DFT results

a-Si3N4 with an areal density of 4.3 per nm² for NH2 and 4.3 per nm² for NH, reaction N-H* + Mo(NtBu)2(NMe2)2 → N-Mo(NtBu)2(NMe2)* + HNMe2 (Mo(NtBu)2(NMe2)2 = bis(tert-butylimido)bis(dimethylamido)molybdenum) at a full inhibitor layer of acetic acid (bound by AcOH + NH2* → C2H3O2* + NH3; 4.3 per nm²), less one molecule per cell,, 1.16 nm² cell, gas at 10 Pa by transition-state theory on r2SCAN+rVV10 (remark: not checked against measurements; an unconfirmed saddle; its edge-sharing tetrahedra may be unusually reactive; one patch of a glass that a learned potential made; the slab has a lower form; with estimated vibrations) => Arrhenius activation energy of the reaction from the adsorbed state (250 °C) 1.60 eV, log10 of the prefactor of the reaction from the adsorbed state in s⁻¹ (250 °C) 9.3, log10 of the rate constant of the reaction from the adsorbed state in s⁻¹ (250 °C) -6.1, log10 of the reverse rate constant in s⁻¹ (250 °C) 9.1, log10 of the reaction probability per collision (250 °C) -17.4
methylated a-SiO2 (SiOCH model) with 2.8 Si-CH3 and 1.4 OH per nm², reaction EtSH → SEt* + H* (by S-H scission, opening one of the surface's Si-O bonds; EtSH = ethanethiol), 1.45 nm² cell, gas at 10 Pa by transition-state theory on rev-vdW-DF2//r2SCAN+rVV10 (remark: this method missed its lab check on sticking probabilities; one patch of a glass that a learned potential made; the slab may have a lower form) => Arrhenius activation energy of the reaction from the adsorbed state (250 °C) 1.46 eV, log10 of the rate constant of the reaction from the adsorbed state in s⁻¹ (250 °C) -3.0, log10 of the reverse rate constant in s⁻¹ (250 °C) 3.6, log10 of the forward rate per site in s⁻¹, ignoring the reverse reaction (250 °C) -9.8
Cu2O(100) with bridging OH at an areal density of 5.6/nm², standing in for copper's native oxide, reaction Ru(EtCp)2 → C14H17Ru* + H* (by C-H scission, and then H2O leaves to the gas; Ru(EtCp)2 = bis(ethylcyclopentadienyl)ruthenium) at a full inhibitor layer of (dimethylamino)trimethylsilane (bound by SiMe3(NMe2) + H* → SiC3H9* + C2H7N; 2.8 per nm²), less one molecule per cell,, 1.43 nm² cell, gas at 10 Pa by transition-state theory on r2SCAN+rVV10 (remark: not checked against measurements; from a constrained structure, not a true saddle; the highest top is that of the by-product's leaving; the true top may be higher; with estimated vibrations) => Arrhenius activation energy of the reaction from the adsorbed state (250 °C) 1.60 eV, log10 of the prefactor of the reaction from the adsorbed state in s⁻¹ (250 °C) 12.9, log10 of the rate constant of the reaction from the adsorbed state in s⁻¹ (250 °C) -2.5, log10 of the reaction probability per collision (250 °C) -13.5
clean Cu(111) surface, reaction RuCpEt(CO)2 → Ru(C5H5)Et(CO)* + CO* (RuCpEt(CO)2 = dicarbonyl(cyclopentadienyl)(ethyl)ruthenium), 0.88 nm² cell, gas at 10 Pa by transition-state theory on r2SCAN+rVV10 (remark: this method missed its lab check on sticking probabilities) => Arrhenius activation energy of the reaction from the adsorbed state (250 °C) 0.11 eV, log10 of the prefactor of the reaction from the adsorbed state in s⁻¹ (250 °C) 11.6, log10 of the rate constant of the reaction from the adsorbed state in s⁻¹ (250 °C) 10.5, log10 of the reverse rate constant in s⁻¹ (250 °C) 8.0, log10 of the forward rate per site in s⁻¹, ignoring the reverse reaction (250 °C) 4.1
clean NiSi(010) (Pnma setting, b the shortest axis), reaction [C4H9S]* + HfCl4 → Cl* + [C4H9S]HfCl3 at a full inhibitor layer of butanethiol (bound by BuSH → C4H9S* + H*; 4.4 per nm²), less one molecule per cell,, 1.13 nm² cell, gas at 10 Pa by transition-state theory on r2SCAN+rVV10 (remark: not checked against measurements; from a constrained structure, not a true saddle; the reference layer relaxed to a lower form; the slab has a lower form; with estimated vibrations) => Arrhenius activation energy of the reaction from the adsorbed state (250 °C) 0.53 eV, log10 of the prefactor of the reaction from the adsorbed state in s⁻¹ (250 °C) 13.1, log10 of the rate constant of the reaction from the adsorbed state in s⁻¹ (250 °C) 8.0, log10 of the reaction probability per collision (250 °C) -6.0
clean Ru(0001) surface, reaction Hf(NMe2)4 → C8H23HfN4* + H* (by C-H scission; Hf(NMe2)4 = tetrakis(dimethylamido)hafnium) at a full inhibitor layer of butanethiol (bound by BuSH → C4H9S* + ½ H2; 5.7 per nm²), 1.57 nm² cell, gas at 10 Pa by transition-state theory on optB88-vdW//r2SCAN+rVV10 (remark: not checked against measurements; a surface atom is drawn up, over an unknown barrier; from a constrained structure, not a true saddle; with estimated vibrations) => Arrhenius activation energy of the reaction from the adsorbed state (250 °C) 4.74 eV, log10 of the rate constant of the reaction from the adsorbed state in s⁻¹ (250 °C) -37.0, log10 of the reaction probability per collision (250 °C) -49.9
O-terminated TiN(111) with 1 ML O on the sites of the next N layer and H on 1/3 of the O atoms, reaction Mo(CO)6 → Mo(CO)5* + CO, 0.93 nm² cell, gas at 10 Pa by transition-state theory on rev-vdW-DF2//r2SCAN+rVV10 (remark: this method missed its lab check on sticking probabilities; the saddle may be that of another motion) => Arrhenius activation energy of the reaction from the adsorbed state (250 °C) 1.35 eV, log10 of the rate constant of the reaction from the adsorbed state in s⁻¹ (250 °C) 0.2, log10 of the reverse rate constant in s⁻¹ (250 °C) 5.3, log10 of the reaction probability per collision (250 °C) -13.4
a-Al2O3 slab with 7.2 surface OH per nm², reaction O-H* + WCl5 → O-WCl4* + HCl at a full inhibitor layer of (dimethylamino)trimethylsilane (bound by SiMe3(NMe2) + H* → SiC3H9* + C2H7N; 2.7 per nm²), less one molecule per cell,, 1.11 nm² cell, gas at 10 Pa by transition-state theory on r2SCAN+rVV10 (remark: not checked against measurements; an unconfirmed saddle; one patch of a glass that a learned potential made; the slab has a lower form; with estimated vibrations) => Arrhenius activation energy of the reaction from the adsorbed state (400 °C) 0.30 eV, log10 of the prefactor of the reaction from the adsorbed state in s⁻¹ (400 °C) 13.8, log10 of the rate constant of the reaction from the adsorbed state in s⁻¹ (400 °C) 11.6, log10 of the reverse rate constant in s⁻¹ (400 °C) 8.5, log10 of the reaction probability per collision (400 °C) 0.0